DFT results

Crystal; Space group; Case; Functional; Remark; Formation energy [eV]
RuNb2; P-3m1; neutral V_{Nb} (next to 2 Nb and 6 Ru), 54-atom simulation cell, Ru-rich chemical potentials; DFT (r2SCAN); -; 2.63
Al4Pd2RuLa; R-3m; neutral N_{i}, 32-atom host supercell, chemical potentials taken from the elemental phases; MS0; doubtful: it includes the strain energy of another functional's geometry; -1.44
FeCsS2O8; P-3; neutral V_{O} (2-fold site), 36-atom host supercell, chemical potentials taken from the elemental phases; DFT (r2SCAN); not the ground state; 2.94
NbHf3C2Si2; P3m1; neutral Nb_{Hf} (site 1 of 3), 32-atom host supercell, chemical potentials taken from the elemental phases; DFT (PBEsol); -; 0.33
AuAsTe; Pnma; neutral Te vacancy, 24-atom cell, from the pure elements; revTPSS; doubtful: it includes the strain energy of another functional's geometry; 1.27
FrTl2F7; Cmmm; neutral Tl vacancy, 30-atom cell, from the pure elements; DFT (r2SCAN); -; 10.37
SnZnCoO4; Imma; neutral Sn_{Co}, 28-atom host supercell, chemical potentials taken from the elemental phases; r2SCAN+rVV10; -; 1.68
Zn4Se3Te; Amm2; neutral V_{Se} (site 2 of 2), 32-atom host supercell, chemical potentials taken from the elemental phases; DFT (LDA); doubtful: it includes the strain energy of another functional's geometry; 3.77
RuW3Ta4; Pmmm; neutral V_{W} (site 2 of 2), 32-atom host supercell, chemical potentials taken from the elemental phases; r2SCAN+rVV10; -; 3.17
Y3Pd3Ag2; P63/mcm; neutral Ag vacancy, 32-atom cell, from the pure elements; DFT (r2SCAN); -; 1.15
Ti7Nb3Ga3Sb3; P-62m; neutral Sb vacancy, 32-atom cell, from the pure elements; DFT (PBEsol); -; 3.67
Ga8InAg6; R-3; neutral In_{Ga} (10-fold site), 30-atom host supercell, chemical potentials taken from the elemental phases; DFT (r2SCAN); -; 0.13
Co2Pd; P-62m; neutral Co-on-Pd antisite, 36-atom cell, Pd-rich; DFT (PBEsol); -; -0.28
InGaAl2P4; I-4; neutral P interstitial, 32-atom cell, from the pure elements; r2SCAN+D3(BJ); -; 3.52
Al2GaIn2N5; I-4m2; neutral Al_{Ga}, 50-atom host supercell, chemical potentials taken from the elemental phases; DFT (PBEsol); -; -1.65
CaCu6Si2; P4/mmm; neutral Si-on-Cu antisite (6-fold site), 36-atom cell, from the pure elements; DFT (r2SCAN); -; 0.15